Calculations on an In atom (neighbours O at 2.04, 2.09, 2.31 and 2.37 Å; H at 1.70 Å; nearest metal Zn at 3.14 Å; 1.7 Å from the defect) at an O vacancy holding one H (charge -1; as H on metal; the missing O was bonded to 4 In; nearest metals In at 1.9 Å, In at 2.1 Å, In at 2.3 Å, In at 2.6 Å and Zn at 3.1 Å) in non-crystalline In-Zn oxide of metal composition In:Zn = 1:1 with LAK ΔSCF on r2SCAN geometries (remark: not checked against measurements; a learned potential made the glass; it may ionize in a larger cell; metals trap two of the electrons, and in HSE06 such forms are almost never as stable as charge +1; without the cell's charged background, about 0.2 eV higher per unit of positive charge) yield an In 3d core-level binding energy shift relative to the In average in the defect-free film of -0.29 eV. With transition-state theory on rev-vdW-DF2 on r2SCAN+rVV10 geometries, we obtain for one N2 molecule in amorphous-phase ZrO2 (remark: not checked against measurements; a learned potential made the glass; for the intact gas, which may also react with the glass; uncertain by an order of magnitude or more; a real film may be far more permeable; in some cells one of the path's saddles is unconfirmed, so the barrier may be too low, or a lower path may be missing) a log10 P (P in mol m⁻¹ s⁻¹ Pa⁻¹, dilute gas, 25 °C, median of 5 cells) of -97.0, a log10 P (P in mol m⁻¹ s⁻¹ Pa⁻¹, dilute gas, 200 °C, median of 5 cells) of -67.0 and a log10 P (P in mol m⁻¹ s⁻¹ Pa⁻¹, dilute gas, 400 °C, median of 5 cells) of -51.8. Calculations on the aqueous conversion of [CoCl6]³⁻ (octahedral, singlet) to [CoCl6]³⁻ (octahedral, quintet) with r2SCAN-D4/SMD//B3LYP-D4 with no outer waters (remark: not checked against measurements; a closed shell was kept, though an open one is lower) yield a standard Gibbs energy change (ΔG°, 25 °C) of -7.8 kJ/mol. Calculations on the reaction Ru(cymene)(chd)* → Ru(cyclo[CH2CHCHCHCHCH])(cymene)* + H* on Ru(0001) precovered with 5.7 NH per nm² (1.59 nm² cell, chd: 1,3-cyclohexadiene, cymene: p-cymene) with r2SCAN+rVV10//rev-vdW-DF2 (remark: the same calculation in rev-vdW-DF2 missed its lab check on clean surfaces' barriers; it binds differently on the clean surface) yield a ΔETS relative to the clean surface (gas-phase reference for both) of 0.90 eV.